Within GW (G0W0 from PBE), Ga2Al4PAs5 in Cm is found to have a computed Eg of 1.81 eV.
ordered MgZr0.5Ti0.5O3 in Amm2, No. 38 was studied in SevenNet-l3i5 (machine-learned potential), where its enthalpy of formation equals -2.73 eV/atom.